Relaxed structures from a DFT study of these cases, among others:
- the reaction HF(g) → HF(surface, split or whole) on Ge(100)-(2×1), with one H on each dimer atom, after adsorbing 0.8 HF per nm²
- the removal of one surface atom as GeH2(g) on Ge(100)-(2×1), with one H on each dimer atom, after adsorbing 0.8 HF per nm²
- the removal of one surface atom as GeH(g) on Ge(100)-(2×1), with one H on each dimer atom
- the reaction HF(g) → HF(surface, split or whole) on Ge(100)-(2×1), with one H on each dimer atom, after adsorbing 1.6 HF per nm²
- the removal of one surface atom as GeF2(g) on Ge(100)-(2×1), with one H on each dimer atom, after adsorbing 1.6 HF per nm²
- the reaction HF(g) → HF(surface, split or whole) on Ge(100)-(2×1), with one H on each dimer atom, after adsorbing 2.3 HF per nm²
- the removal of one surface atom as GeF2(g) on Ge(100)-(2×1), with one H on each dimer atom, after adsorbing 2.3 HF per nm²
- the reaction HF(g) → HF(surface, split or whole) on Ge(100)-(2×1), with one H on each dimer atom, after adsorbing 3.1 HF per nm²

They can include metastable forms and reference structures, such as a clean host or a free molecule. Learned potentials proposed many of the starting structures, and made any amorphous part.

The surface at one coverage (FGe56H25), relaxed in r2SCAN+rVV10 with the first 32 atoms held:
82
Lattice="11.3135 0 0 0 11.3135 0 0 0 30" pbc="T T F"
H 3.677 0.849 2.007
H 9.331 0.846 2
H 4.808 1.98 2.007
H 10.467 1.982 2
H 0.846 3.674 2
H 6.505 3.677 2.007
H 1.982 4.811 2
H 7.637 4.808 2.007
H 3.674 6.503 2
H 9.334 6.505 2.007
H 4.811 7.639 2
H 10.465 7.637 2.007
H 0.849 9.334 2.007
H 6.503 9.331 2
H 1.98 10.465 2.007
H 7.639 10.467 2
Ge 2.828 0 2.937
Ge 8.485 0 2.937
Ge 0 2.828 2.937
Ge 5.657 2.828 2.937
Ge 2.828 5.657 2.937
Ge 8.485 5.657 2.937
Ge 0 8.485 2.937
Ge 5.657 8.485 2.937
Ge 1.414 1.414 4.352
Ge 7.071 1.414 4.352
Ge 4.243 4.243 4.352
Ge 9.899 4.243 4.352
Ge 1.414 7.071 4.352
Ge 7.071 7.071 4.352
Ge 4.243 9.899 4.352
Ge 9.899 9.899 4.352
Ge 11.3 0.002 5.758
Ge 8.497 2.827 5.757
Ge 2.806 2.851 5.757
Ge 0.028 5.629 5.759
Ge 5.655 5.67 5.758
Ge 2.83 8.473 5.757
Ge 8.458 8.512 5.759
Ge 5.68 11.29 5.758
Ge 4.242 1.414 7.081
Ge 7.098 4.27 7.134
Ge 9.9 7.07 7.074
Ge 1.386 9.872 7.134
Ge 9.896 1.413 7.2
Ge 4.243 7.074 7.2
Ge 1.419 4.237 7.259
Ge 7.068 9.902 7.261
Ge 5.659 2.83 8.45
Ge 2.827 11.311 8.45
Ge 8.535 5.703 8.514
Ge 11.268 8.436 8.513
Ge 8.503 0.031 8.679
Ge 11.291 2.798 8.673
Ge 2.859 5.679 8.673
Ge 5.626 8.467 8.678
Ge 1.462 1.32 9.993
Ge 7.002 1.497 9.997
Ge 4.337 4.195 9.993
Ge 9.852 4.286 10.01
Ge 7.115 7.02 10.007
Ge 1.37 7.118 10.01
Ge 9.95 9.855 10.007
Ge 4.159 9.968 9.997
Ge 3.38 2.277 11.183
Ge 5.152 0.505 11.251
Ge 7.962 3.359 11.267
Ge 6.2 5.131 11.272
Ge 2.298 9.008 11.267
Ge 0.526 10.77 11.272
Ge 0.105 5.552 11.38
Ge 8.401 8.569 11.374
H 1.11 4.546 11.959
H 7.401 9.569 11.978
H 9.102 7.867 12.539
H 10.724 6.245 12.554
H 5.489 0.167 12.71
H 8.329 2.978 12.71
H 5.813 5.501 12.711
H 2.678 8.641 12.71
H 0.155 11.156 12.711
F 2.967 2.689 12.845

The surface at one coverage (F2Ge56H26), relaxed in r2SCAN+rVV10 with the first 32 atoms held:
84
Lattice="11.3135 0 0 0 11.3135 0 0 0 30" pbc="T T F"
H 3.677 0.849 2.007
H 9.331 0.846 2
H 4.808 1.98 2.007
H 10.467 1.982 2
H 0.846 3.674 2
H 6.505 3.677 2.007
H 1.982 4.811 2
H 7.637 4.808 2.007
H 3.674 6.503 2
H 9.334 6.505 2.007
H 4.811 7.639 2
H 10.465 7.637 2.007
H 0.849 9.334 2.007
H 6.503 9.331 2
H 1.98 10.465 2.007
H 7.639 10.467 2
Ge 2.828 0 2.937
Ge 8.485 0 2.937
Ge 0 2.828 2.937
Ge 5.657 2.828 2.937
Ge 2.828 5.657 2.937
Ge 8.485 5.657 2.937
Ge 0 8.485 2.937
Ge 5.657 8.485 2.937
Ge 1.414 1.414 4.352
Ge 7.071 1.414 4.352
Ge 4.243 4.243 4.352
Ge 9.899 4.243 4.352
Ge 1.414 7.071 4.352
Ge 7.071 7.071 4.352
Ge 4.243 9.899 4.352
Ge 9.899 9.899 4.352
Ge 11.3 0.001 5.762
Ge 2.824 2.844 5.753
Ge 8.505 2.823 5.763
Ge 0.004 5.637 5.763
Ge 5.652 5.676 5.765
Ge 2.829 8.471 5.76
Ge 8.466 8.492 5.758
Ge 5.672 11.312 5.758
Ge 4.261 1.441 7.125
Ge 7.106 4.272 7.137
Ge 9.869 7.048 7.129
Ge 1.384 9.868 7.139
Ge 9.902 1.412 7.214
Ge 1.421 4.238 7.208
Ge 4.239 7.075 7.212
Ge 7.069 9.901 7.208
Ge 2.825 0.003 8.453
Ge 5.692 2.879 8.509
Ge 11.26 8.433 8.529
Ge 0.036 2.797 8.647
Ge 2.833 5.649 8.645
Ge 8.48 5.676 8.598
Ge 5.637 8.509 8.643
Ge 8.499 11.296 8.648
Ge 1.491 1.322 10.01
Ge 6.964 1.398 9.975
Ge 4.283 4.195 10.011
Ge 9.958 4.305 9.999
Ge 1.392 7.119 9.998
Ge 7.061 7.08 10.029
Ge 9.954 9.856 10.027
Ge 4.159 9.974 9.988
Ge 8.575 2.721 11.234
Ge 5.095 0.517 11.279
Ge 3.348 2.305 11.265
Ge 2.303 9.013 11.251
Ge 0.533 10.776 11.283
Ge 0.148 5.586 11.414
Ge 5.526 5.768 11.392
Ge 8.38 8.604 11.396
F 9.71 1.543 11.885
H 4.487 6.766 11.929
H 1.145 4.587 12.018
H 7.395 9.623 11.99
H 6.219 5.108 12.579
H 10.722 6.273 12.561
H 9.054 7.881 12.564
H 5.495 0.15 12.715
H 2.984 2.67 12.712
F 7.946 3.368 12.728
H 2.694 8.631 12.688
H 0.218 11.107 12.745

The surface at one coverage (F3Ge56H27), relaxed in r2SCAN+rVV10 with the first 32 atoms held:
86
Lattice="11.3135 0 0 0 11.3135 0 0 0 30" pbc="T T F"
H 3.677 0.849 2.007
H 9.331 0.846 2
H 4.808 1.98 2.007
H 10.467 1.982 2
H 0.846 3.674 2
H 6.505 3.677 2.007
H 1.982 4.811 2
H 7.637 4.808 2.007
H 3.674 6.503 2
H 9.334 6.505 2.007
H 4.811 7.639 2
H 10.465 7.637 2.007
H 0.849 9.334 2.007
H 6.503 9.331 2
H 1.98 10.465 2.007
H 7.639 10.467 2
Ge 2.828 0 2.937
Ge 8.485 0 2.937
Ge 0 2.828 2.937
Ge 5.657 2.828 2.937
Ge 2.828 5.657 2.937
Ge 8.485 5.657 2.937
Ge 0 8.485 2.937
Ge 5.657 8.485 2.937
Ge 1.414 1.414 4.352
Ge 7.071 1.414 4.352
Ge 4.243 4.243 4.352
Ge 9.899 4.243 4.352
Ge 1.414 7.071 4.352
Ge 7.071 7.071 4.352
Ge 4.243 9.899 4.352
Ge 9.899 9.899 4.352
Ge 5.655 0.015 5.749
Ge 2.835 2.808 5.759
Ge 8.481 2.846 5.761
Ge 5.657 5.641 5.756
Ge 11.294 5.666 5.752
Ge 2.814 8.485 5.758
Ge 8.499 8.488 5.753
Ge 0.018 11.309 5.758
Ge 9.932 1.44 7.133
Ge 1.385 4.22 7.116
Ge 4.212 7.04 7.128
Ge 7.091 9.927 7.12
Ge 4.256 1.412 7.202
Ge 7.066 4.243 7.204
Ge 9.897 7.078 7.197
Ge 1.414 9.899 7.207
Ge 5.65 8.489 8.435
Ge 8.517 0.053 8.511
Ge 2.776 5.603 8.512
Ge 5.67 2.815 8.645
Ge 11.302 2.857 8.579
Ge 8.459 5.691 8.618
Ge 0.015 8.468 8.641
Ge 2.872 11.277 8.629
Ge 7.115 1.361 10.025
Ge 1.489 1.494 9.961
Ge 4.223 4.293 9.981
Ge 9.885 4.27 9.997
Ge 1.475 7.026 10.009
Ge 6.987 7.151 9.963
Ge 4.328 9.811 9.994
Ge 9.774 9.866 9.973
Ge 5.134 6.188 11.226
Ge 0.121 11.196 11.165
Ge 3.366 7.951 11.258
Ge 7.905 8.989 11.284
Ge 6.171 10.783 11.274
Ge 2.979 2.763 11.397
Ge 8.362 2.964 11.369
Ge 11.212 5.776 11.373
F 1.25 10.026 11.829
H 7.323 3.955 11.914
H 3.972 1.76 11.999
H 10.236 6.796 11.979
H 2.223 3.443 12.538
H 0.573 5.034 12.528
H 9.102 2.363 12.557
F 10.858 0.544 12.72
H 5.526 5.81 12.664
H 3.048 8.28 12.718
H 8.304 8.568 12.699
H 5.767 11.133 12.708
H 9.387 0.186 13.26
F 8.489 11.263 13.421

The surface at one coverage (F4Ge56H28), relaxed in r2SCAN+rVV10 with the first 32 atoms held:
88
Lattice="11.3135 0 0 0 11.3135 0 0 0 30" pbc="T T F"
H 3.677 0.849 2.007
H 9.331 0.846 2
H 4.808 1.98 2.007
H 10.467 1.982 2
H 0.846 3.674 2
H 6.505 3.677 2.007
H 1.982 4.811 2
H 7.637 4.808 2.007
H 3.674 6.503 2
H 9.334 6.505 2.007
H 4.811 7.639 2
H 10.465 7.637 2.007
H 0.849 9.334 2.007
H 6.503 9.331 2
H 1.98 10.465 2.007
H 7.639 10.467 2
Ge 2.828 0 2.937
Ge 8.485 0 2.937
Ge 0 2.828 2.937
Ge 5.657 2.828 2.937
Ge 2.828 5.657 2.937
Ge 8.485 5.657 2.937
Ge 0 8.485 2.937
Ge 5.657 8.485 2.937
Ge 1.414 1.414 4.352
Ge 7.071 1.414 4.352
Ge 4.243 4.243 4.352
Ge 9.899 4.243 4.352
Ge 1.414 7.071 4.352
Ge 7.071 7.071 4.352
Ge 4.243 9.899 4.352
Ge 9.899 9.899 4.352
Ge 5.656 -0.001 5.762
Ge 11.305 0.023 5.765
Ge 2.819 2.835 5.759
Ge 8.493 2.806 5.765
Ge -0.001 5.66 5.756
Ge 5.645 5.653 5.76
Ge 2.846 8.483 5.761
Ge 8.482 8.489 5.751
Ge 7.043 4.203 7.14
Ge 9.898 7.082 7.15
Ge 1.444 9.937 7.133
Ge 4.229 1.416 7.159
Ge 9.899 1.414 7.231
Ge 1.402 4.242 7.18
Ge 4.249 7.065 7.201
Ge 7.08 9.901 7.174
Ge 8.478 5.606 8.492
Ge 0.044 8.525 8.502
Ge 5.647 2.789 8.581
Ge 0.008 2.854 8.641
Ge 2.8 5.662 8.608
Ge 5.692 8.476 8.605
Ge 2.853 11.312 8.595
Ge 8.476 11.283 8.634
Ge 6.997 1.343 10.008
Ge 1.451 1.421 10.023
Ge 4.222 4.206 9.975
Ge 9.92 4.354 9.992
Ge 7.185 7.049 9.961
Ge 1.361 7.107 9.984
Ge 9.932 9.827 10
Ge 4.26 9.877 10.001
H 7.817 2.262 10.899
H 9.027 3.54 10.922
Ge 11.152 0.147 11.346
Ge 5.625 5.717 11.269
Ge 10.824 6.199 11.277
Ge 9.042 7.947 11.29
Ge 2.641 8.659 11.32
Ge 2.723 2.955 11.418
Ge 5.737 11.158 11.416
F 9.906 1.371 11.638
H 1.635 9.73 11.774
H 1.732 3.959 12.024
H 6.728 10.166 12.041
H 4.74 6.644 12.113
H 4.982 0.552 12.536
H 3.467 2.262 12.559
H 3.206 8.059 12.609
H 11.22 5.829 12.71
H 8.633 8.318 12.721
H 0.224 11.082 12.781
F 6.673 2.872 13.138
Ge 6.763 4.596 13.087
F 8.462 4.929 13.166
F 6.209 5.055 14.65

A gas (F3Ge, net moment 1 μB), relaxed in r2SCAN+rVV10:
4
F3Ge
Ge 0.005 -0.124 -0.48
F 1.371 -0.724 0.372
F -0.001 1.577 -0.236
F -1.376 -0.73 0.343

The surface at one coverage (F6Ge56H30), relaxed in r2SCAN+rVV10 with the first 32 atoms held:
92
Lattice="11.3135 0 0 0 11.3135 0 0 0 30" pbc="T T F"
H 3.677 0.849 2.007
H 9.331 0.846 2
H 4.808 1.98 2.007
H 10.467 1.982 2
H 0.846 3.674 2
H 6.505 3.677 2.007
H 1.982 4.811 2
H 7.637 4.808 2.007
H 3.674 6.503 2
H 9.334 6.505 2.007
H 4.811 7.639 2
H 10.465 7.637 2.007
H 0.849 9.334 2.007
H 6.503 9.331 2
H 1.98 10.465 2.007
H 7.639 10.467 2
Ge 2.828 0 2.937
Ge 8.485 0 2.937
Ge 0 2.828 2.937
Ge 5.657 2.828 2.937
Ge 2.828 5.657 2.937
Ge 8.485 5.657 2.937
Ge 0 8.485 2.937
Ge 5.657 8.485 2.937
Ge 1.414 1.414 4.352
Ge 7.071 1.414 4.352
Ge 4.243 4.243 4.352
Ge 9.899 4.243 4.352
Ge 1.414 7.071 4.352
Ge 7.071 7.071 4.352
Ge 4.243 9.899 4.352
Ge 9.899 9.899 4.352
Ge 2.827 2.833 5.692
Ge 8.484 8.49 5.692
Ge 8.495 2.824 5.765
Ge 5.655 5.654 5.82
Ge 11.31 5.654 5.762
Ge 2.838 8.481 5.765
Ge 5.653 11.31 5.762
Ge 11.312 11.31 5.82
Ge 4.208 1.458 7.106
Ge 1.452 4.21 7.115
Ge 9.864 7.115 7.106
Ge 7.109 9.867 7.115
Ge 9.866 1.432 7.244
Ge 7.101 4.205 7.221
Ge 4.209 7.088 7.243
Ge 1.444 9.862 7.221
Ge 2.806 0.088 8.576
Ge 0.055 2.848 8.596
Ge 5.612 2.801 8.587
Ge 2.783 5.611 8.613
Ge 8.463 5.745 8.576
Ge 5.712 8.505 8.596
Ge 11.269 8.458 8.586
Ge 8.44 11.268 8.613
Ge 10.434 4.827 9.721
Ge 4.776 10.483 9.72
Ge 6.559 0.922 9.861
Ge 0.903 6.58 9.86
Ge 4.225 4.221 10
Ge 9.882 9.878 9.999
Ge 1.41 1.444 10.088
Ge 7.067 7.101 10.088
H 6.816 1.178 11.345
H 1.16 6.836 11.345
Ge 3.033 2.668 11.442
Ge 5.667 5.588 11.39
Ge 8.691 8.323 11.441
Ge 0.012 11.243 11.389
H 4.122 1.605 11.697
F 8.576 2.805 11.741
H 9.781 7.26 11.692
F 2.924 8.46 11.748
Ge 9.776 4.051 11.906
Ge 4.122 9.708 11.908
H 6.579 4.648 12.177
H 0.927 10.3 12.171
H 10.465 0.72 12.37
H 4.803 6.382 12.365
F 11.014 3.22 12.792
F 5.364 8.882 12.791
F 9.088 5.084 13.104
F 3.435 10.741 13.106
H 1.804 4.981 13.404
H 7.473 10.634 13.414
Ge 2.555 3.671 13.587
Ge 8.219 9.32 13.59
H 3.938 3.969 14.165
H 9.604 9.61 14.168
H 1.806 2.713 14.493
H 7.467 8.361 14.494
